Computed values

crystal, system, theory, remark, "log10(θ) at adsorption-desorption equilibrium for the intact molecule, 250 °C, reactions ignored"
"SiOCH, modeled as methylated amorphous SiO2 with 2.8 Si-CH3 and 1.4 OH per nm²", "diethyl sulfide adsorbed, 1.45 nm² slab cell, gas phase at 10 Pa", transition-state theory on ωB97M-V//r2SCAN+rVV10, not checked against measurements; one patch of a glass that a learned potential made; the slab may have a lower form, -6.0